Formula  Space group  Case  Functional  Remark  Result
loss of one Cl atom from adsorbed MoO(CH₃)Cl₂ to the Mo(110) surface, leaving MoO(CH₃)Cl* and Cl*  -  -  harmonic transition-state theory on rev-vdW-DF2  this method missed its lab check on barriers; a bond is so stretched that an adsorbate may be little more than its pieces  log10 k_fwd (s⁻¹) at 200 °C 10.8; log10 k_fwd (s⁻¹) at 300 °C 11.1; log10 k_fwd (s⁻¹) at 400 °C 11.3
polar orthorhombic (Pca21) HfO2 with Ca on 6.25% of the cation sites and compensating vacancies on 3.12% of the O sites  -  stress-free, one quasi-random Hf30Ca2O62 cell, uniform polarization reversal with the polar and spacer layers swapping roles  HSE06 on r2SCAN+rVV10 geometries  not checked against measurements  ferroelectric switching barrier 62.5 meV per formula unit
cobalt on the Al sublattice at the Σ3 (112)[1-10] symmetric tilt grain boundary in NiAl with the CsCl structure  -  boundary loaded with 4.98 solute atoms per nm²  DFT-r2SCAN  the solute changed the boundary's structure; the functionals differ on the solute's moment  m_Co, magnetic moment of the Co solute 1.53 μ_B
a-SiO₂ (4.1 OH/nm²)  -  MoCl5 adsorbed on a full inhibitor layer of butyl(dimethylamino)dimethylsilane (bound by SiMe2(nBu)(NMe2) + H* → SiC6H15* + C2H7N; 2.1 per nm²), less one molecule per cell,, 1.45 nm² surface unit cell, gas-phase pressure of 10 Pa  transition-state theory on r2SCAN+rVV10  not checked against measurements; one patch of a glass that a learned potential made; the slab has a lower form; with estimated vibrations  log10(equilibrium coverage) of the molecularly adsorbed species at 400 °C, as a fraction of sites and with reactions neglected -8.5
the reaction cyclo[CCH2CH2CHCH(O)CH2CH2CH]* → cyclo[CCCH2CH2CH(O)CHCH2CH2]* + H* on Ir(211)  -  -  optB88-vdW//rev-vdW-DF2  the same calculation in rev-vdW-DF2 missed its lab check  activation energy (E_a) relative to the adsorbed reactant state 0.38 eV
molybdenum disilicide  I4/mmm  freestanding [110]-oriented nanowire, 1.26 nm in diameter,, 42 atoms/cell, cell formula Mo₁₄Si₂₈, 300 K, I ∥ wire axis  DFT-r2SCAN  not checked against measurements; magnetic here, unlike the bulk, perhaps spuriously; functionals differ widely on its moments; its moments gain little, and may vanish with more k-points  G_ball (ΔE_F = -0.2 eV) 2.63 G₀; G_ball (ΔE_F = -0.1 eV) 3.15 G₀; G_ball (ΔE_F = +0.1 eV) 2.78 G₀; G_ball (ΔE_F = +0.2 eV) 3.35 G₀
iridium monosilicide  Pnma  point defect V_Ir  DFT-PBEsol  the same calculation in r2SCAN missed its lab check on diffusion in compounds; the perfect crystal would probably distort at 0 K; the crystal distorts easily, so it may depend on the cell; may not be converged with the cell's size  E_f,eff (300 °C, stoichiometric composition) 1.90 eV
Ba-doped SrTiO₃ perovskite (3 Ba replacing Sr per 4 f.u.)  -  lowest arrangement found, (001) film at -3% biaxial strain, space group P4mm, pseudocubic axes a ≤ b  DFT (LDA)  the same calculation in PBEsol on the r2SCAN+rVV10 structure missed its lab check; for one orientation of the dopants  ε_∞ along a 6.30; high-frequency dielectric constant along b 6.30; electronic (ion-clamped) permittivity along c 5.41
CoAl  Pm-3m  S migration by the interstitial mechanism  PBEsol on rescaled r2SCAN geometries  not checked against measurements; run without spin, though r2SCAN would give the crystal moments; the small cell strains the interstitial, raising its energy; the small cell strains the saddle, raising its energy  activation barrier for 3D migration neglecting zero-point vibrational energy 0.60 eV; activation energy for three-dimensional migration including r2SCAN zero-point energy 0.58 eV
splitting of C₂H₂(ads) into 2 CH(ads) fragments over Si-terminated tetragonal WSi₂ (112)  -  -  rev-vdW-DF2  the surface itself rearranges  length of the breaking C-C bond at the TS 2.19 Å; abs(ν_imag) at the TS, rigid slab 192 cm⁻¹; Q_ads^TS (Bader, net) -2.50 e; ZPE correction to the forward barrier -0.08 eV
H-terminated Si(111) (initially one H per surface Si) with 5.2 H atoms per nm² replaced by Cl  -  recoil ejection of SiCl from the surface, SiCl with 3 Si-Si bonds to the surface given 8.998 eV of translational energy straight out along the normal, its Si starting 2.07 Å under the highest atom, single run in a 1.15 nm² cell at 0 K  r2SCAN molecular dynamics  -  Δz(SiCl, t = 129.84 fs) 3.50 Å
wurtzite Al0.67Sc0.33N with La on 8.33% of the cation sites  -  (0001) film at +1% biaxial strain, one quasi-random Al28Sc16La4N48 cell, lowest unconstrained path found for polarization reversal in 48 formula units  DFT-r2SCAN  not checked against measurements  ferroelectric switching barrier 55.2 meV per formula unit
4H-silicon carbide  -  nearest-neighbor O_C–V_Si pair, 4H polytype, charge -1, spin 1/2, on the hexagonal site of C and the quasi-cubic site of Si, about C1 symmetry, nucleus: C with 3 Si at 1.78 to 1.80 Å, 3.33 Å from the atom with the most spin  DFT-HSE06  -  ¹³C hyperfine A-tensor eigenvalue closest to zero 15.6 MHz; intermediate-magnitude principal value of the ¹³C hyperfine tensor 15.8 MHz; largest-magnitude principal value of the ¹³C hyperfine tensor 29.2 MHz; part of the ¹³C hyperfine constant a_iso due to core-electron spin polarization -4.57 MHz
ionizing collision of an electron with a free CrO₂Cl molecule producing CrO₂ + Cl⁺ + 2e  -  -  PBE0-D3(BJ)//ωB97X-D3(BJ)  not checked against measurements; the double hybrid and the other functionals disagree  thermodynamic threshold (T = 0 K) 16.50 eV
F⁻-induced Si–H bond scission in the SiGe model cluster Si(GeH₃)₂(OH)–H in water  -  explicit solvation by 3 further H2O, 1 mol dm⁻³ etchant, by an associative mechanism  ωB97M-V/SMD//B3LYP-D4  this method missed its lab check  Gibbs free energy of association of the separated reactants into the reactant complex at 25 °C 19.2 kJ mol⁻¹; Gibbs energy of activation Δ‡G for TS1 measured from the isolated reactants (formation of the Si-F bond, 25 °C) 37.1 kJ mol⁻¹; ΔG for forming the first intermediate, an adduct, from the separate reactants at 25 °C 26.5 kJ mol⁻¹; free energy of intermediate 2, with the bond cleaved and a new group on the centre, relative to the isolated reactants at 25 °C 87.0 kJ mol⁻¹; product-complex free energy at 25 °C, referenced to the free reactants -44.3 kJ mol⁻¹
LaF₃ (0001) surface  -  reaction La(CH3)2* + F* + Al(CH3)3(g) → La(CH3)3* + AlF(CH3)2(g) at a top La atom (originally bonded to 9 F), 1.33 nm^2 surface supercell  r2SCAN+rVV10  not checked against measurements  reaction energy of the ligand's uptake 1.34 eV
BI₃ on Cu(111)  -  -  RPBE//rev-vdW-DF2  the same calculation in rev-vdW-DF2 missed its lab check; some starts fell apart, so it may be short-lived  adsorption energy ΔE_ads (exothermic negative) -0.33 eV; formation energy (gas-phase references: HI, BH₃, H₂) -1.79 eV
ruthenium metal  P6₃/mmc  freestanding 0.64-nm-thick (0001)-oriented thin film, 3 atomic planes, ordered array of 7.9 F adatoms per nm² on the upper surface  DFT-r2SCAN  not checked against measurements  fluorine adsorption energy ΔE_ads per adatom (referenced to ½ F₂, negative if favorable, without zero-point correction) -3.12 eV
β-gallia  C2/m  point defect Zr_Ga, +1 charge state, on the gallium site with 6 oxygen neighbors between 1.94 and 2.07 Å  DFT-r2SCAN  -  mean QTAIM charge q(Ga) of 2 atoms 3.3 Å from the centre of the defect 1.92 e; mean QTAIM charge q(Ga) of 2 atoms 3.4 Å from the centre of the defect 1.91 e
P42/nmc-phase Hf₀.₅Zr₀.₅O₂ whose cation sites are 6.25% Y and whose O sites are 1.56% vacant, the vacancies compensating the dopant  -  lattice-matched to the polar phase's (111) plane under -2% biaxial strain, own minimum-energy orientation, cation disorder from a single Hf₁₅Zr₁₅Y₂O₆₃ SQS  DFT (LDA)  not checked against measurements  average ion-clamped dielectric constant ε_∞ 5.32
aminated monoclinic HfO2(001), with 3.8 bridging NH2 and 3.8 bridging OH per nm²  -  butanethiol adsorbed, 1.06 nm² cell  optB88-vdW//r2SCAN+rVV10  not checked against measurements; the slab has a lower form  E_ads of the molecule (negative = bound) -0.87 eV
body-centered cubic tungsten  -  at the r2SCAN equilibrium geometry  LAK + Boltzmann transport with a constant mean free path  the same calculation in r2SCAN missed its lab check; the mean Hall coefficient's sign depends on the scattering that is assumed  ordinary R_H (295 K, B → 0) -1.23 ×10⁻¹⁰ m³/C
InGaZnO₄ (amorphous, quench rate = 270 K/ps)  -  O atom (bonded to 2 Ga and 1 Zn; 2.86 Å from the defect) at an O vacancy holding one H (charge +1; as H on metal; the missing O was bonded to 2 In and 2 Zn; nearest metals Zn at 1.8 Å, Zn at 1.8 Å, In at 2.6 Å, In at 2.7 Å and Ga at 2.8 Å)  DFT-r2SCAN  such values missed their lab check; a learned potential made the glass  ¹⁷O QCC (C_Q) 4.64 MHz; η_Q 0.30
the reaction HCHO* → HCO* + H* on Co/Si-terminated CoSi2(110)  -  -  rev-vdW-DF2  this method missed its lab check  activation energy (E_a) relative to the adsorbed reactant state 0.88 eV; transition-state energy relative to the gas-phase reactant -1.07 eV
hydroxylated alpha-Al₂O₃ (0001) carrying 15.3 × 10¹⁴ bridging OH/cm²  -  band of the umbrella of CH3 bonded to Si (3 modes per cell) at the reacting site after the step O-H* + SiMe3Cl → O-SiMe3* + HCl, supercell cross-section 1.4 nm²  DFT-PBEsol  such values missed their lab check in r2SCAN+rVV10; the product may have lower forms  intensity-weighted band centre (harmonic) 1186 cm⁻¹
Ni(CO)₃ adsorbed on the Ni/Si-terminated NiSi(111) surface  -  -  r2SCAN+rVV10//rev-vdW-DF2  the same calculation in rev-vdW-DF2 missed its lab check; some starts fell apart, so it may be short-lived  E_f (vs. Ni(s), CH₄(g), H₂O(g), H₂(g)) 5.21 eV
Ca1 Li1 Pb1  P-6m2  at the r2SCAN equilibrium geometry  r2SCAN + spin-orbit coupling  -  resistivity–mean free path product for transport along a, constant-λ approximation 36.8 ×10⁻¹⁶ Ω m²; (ρ₀λ)_c, constant mean free path 58.1 ×10⁻¹⁶ Ω m²; resistivity-mean free path product ρλ in the constant-λ approximation (from the orientationally averaged conductivity) 41.9 ×10⁻¹⁶ Ω m²
clean TiN(100)  -  reaction MoO2Br2 → MoO2Br* + Br* at a full inhibitor layer of acetylacetone (enol) (bound by Hacac → C5H7O2* + ½ H2; 3.4 per nm²), 1.78 nm² surface unit cell, gas-phase pressure of 10 Pa  transition-state theory on optB88-vdW//r2SCAN+rVV10  not checked against measurements; from a constrained structure, not a true saddle; its electronic state is in doubt; the adsorbed precursor is ionized, so this holds only at about one per cell; with estimated vibrations  E_a(from adsorbed state, 400 °C) in the Arrhenius rate law 1.09 eV; log10 of the first-order rate constant for reaction of the adsorbed species, in s⁻¹, at 400 °C 3.0; log10 of the site-normalized forward reaction rate in s⁻¹ at 400 °C, treating the reaction as irreversible -2.6
β-silicon nitride  -  nearest-neighbor O_N–O_N pair, charge 0, C1 symmetry, local vibrational mode: the only one, an asymmetric Si-O-Si stretch  DFT-r2SCAN  the structure may be metastable in r2SCAN; may lie within the host's longitudinal optical band  mode frequency (harmonic) 1163 cm⁻¹
gas-phase reaction In(iPr-amd) → In + iPr-amd  -  iPr-amd: N,N'-diisopropylacetamidinato  r2SCAN-D4//PBE0-D3(BJ)  not checked against measurements; spin-orbit coupling is treated only roughly  DH_298 (bond dissociation enthalpy) 306.2 kJ mol⁻¹
cadmium selenide  P6₃mc  intrinsic I_2 fault on the (0001) plane  PBEsol on r2SCAN geometries  -  electron potential energy discontinuity at the fault, positive if higher on the cation-face side -0.044 eV
gas-phase DEA reaction FeCl(CO)₄ + e⁻ → Fe(CO)₄ + Cl⁻  -  -  PBE0-D3(BJ)//ωB97X-D3(BJ)  not checked against measurements; a ground state's spin is unsure  thermodynamic threshold (T = 0 K) -0.45 eV